Calculations on a Zn atom (bonded to 5 O; 3.89 Å from the defect) at interstitial H (charge -1; as H on metal; nearest metals Zn at 1.6 Å, Zn at 1.8 Å, In at 2.9 Å, Zn at 3.0 Å and In at 3.3 Å) in amorphous In-Ga-Zn oxide (In:Ga:Zn = 1:1:4) with LAK on r²SCAN geometries (remark: such values missed their lab check; a learned potential made the glass; usually not the lowest form at this charge) yield a quadrupole coupling C_Q of ⁶⁷Zn of -17.7 MHz.